Computed values

Q: What does DFT (r2SCAN) give for Pd₈SnGe₂ (palladium tin germanide) [C2/m]?
A: The Pd 4d PDOS at E_F (states/eV/Pd atom) is 0.26, the Sn 5s PDOS at E_F (states/eV/Sn atom) is 0.065, the Sn 5p PDOS at E_F (states/eV/Sn atom) is 0.41, the Ge 4s PDOS at E_F (states/eV/Ge atom) is 0.086 and the Ge 4p PDOS at E_F (states/eV/Ge atom) is 0.39.